Crystal	Functional	ΔE vs. initial structure [eV]
Si: the Si(001) surface with 2 F added, structure 988f36	PBEsol	1.14
HfO2: monoclinic HfO2 with 2 C and 1 N added, and 1 O removed, in charge state +1, structure ff4500	PBEsol	-1.55